monoclinic Cu3SnO5 (C2/c) / r2SCAN+U / mass per unit volume: 6.11 g/cc / energy above the convex hull of competing phases: 129 meV atom⁻¹